First-principles data

| Formula | Case | Theory | sum of Hf atomic spin populations [electrons] | sum of N atomic spin populations [electrons] | sum of O atomic spin populations [electrons] |
|---|---|---|---|---|---|
| monoclinic HfO$_2$ | N$_\text{i}$ defect, charge state 0, total spin 1/2, approximate point group C1 | DD-PBE0 on HSE06 geometries | -0.01 | 0.70 | 0.30 |